Q: What does WC give for CoNiSi [F-43m]?
A: The magnetic moment is 0.46 μB per atom.

Q: What does DFT (PBEsol) give for ordered Rb0.5K0.5Cu [Fm-3m] (pressure: 2 GPa)?
A: The lattice constant a is 7.600 Å, the density is 3.808 g/cm³, the mean distance to the nearest neighbour is 3.291 Å and the mean distance from the Cu site to its 8 nearest neighbours is 3.291 Å.